DFT results

PbSb4Te7 (P-3m1) by r2SCAN+rVV10 -> formation energy from the elements -0.19 eV atom⁻¹
BeZnO2 (I-42d) by MACE-MPA-0 (machine-learned potential) -> formation energy from the elements -2.19 eV atom⁻¹
ZrW2N3 (Immm) by PBE (remark: doubtful: it includes the strain energy of another functional's geometry) -> formation energy from the elements -0.46 eV atom⁻¹
Ru3Ge2 (P-6m2) by LDA -> formation energy from the elements 0.10 eV atom⁻¹
Tm2SmNi4Ga4 (Immm) by PBE -> formation energy from the elements -0.56 eV atom⁻¹
Ga4NP3 (R3m) by BLYP (remark: doubtful: it includes the strain energy of another functional's geometry) -> formation energy from the elements -0.29 eV atom⁻¹
V4P (Pm-3m) by r2SCAN (remark: doubtful: it includes the strain energy of another functional's geometry) -> formation energy from the elements 0.37 eV atom⁻¹
BiSb (F-43m) by PET-MAD-S 1.6 (machine-learned potential) -> formation energy from the elements 0.35 eV atom⁻¹
MoWTi2O8 (Cm) by LDA -> formation energy from the elements -2.85 eV atom⁻¹
Mg3Hf2O7 (Cmc21) by revPBE (remark: doubtful: it includes the strain energy of another functional's geometry) -> formation energy from the elements -2.82 eV atom⁻¹
Hf2Si2PBr (P4mm) by PET-OMAD-S (machine-learned potential) -> formation energy from the elements -0.83 eV atom⁻¹
SiIn (P63mc) by LDA -> formation energy from the elements 0.46 eV atom⁻¹
SrPd2As2 (I4/mmm) by PET-MAD-S 1.6 (machine-learned potential) -> formation energy from the elements -0.84 eV atom⁻¹
InGaAlAs3 (P3m1) by PET-OMat-S (machine-learned potential) -> formation energy from the elements -0.32 eV atom⁻¹
rock-salt HfN by PW91 -> formation energy from the elements -1.76 eV atom⁻¹; vs lab value: formation enthalpy = -88.2 kcal/mol, or -1.91 eV/atom (B1, 298 K)
MgNi4S8 (R-3m) by PET-OMat-S (machine-learned potential) -> formation energy from the elements -0.38 eV atom⁻¹